Computed values

## baddeleyite-type hafnium dioxide, Nb_{Hf}-N_{O}, charge +1, spin 1/2, on the O site with 3 Hf at a mean 2.08 Å, about C1 symmetry, nucleus: Nb with 6 O at 1.92 to 2.20 Å and 1 N at 2.01 Å, part of the defect, 2.01 Å from the atom with the most spin
r²SCAN on HSE06 geometries results
remark: not checked against measurements; this charge is never the stable one; the sign means little, as η is near 1
CQ(⁹³Nb): 51.1 MHz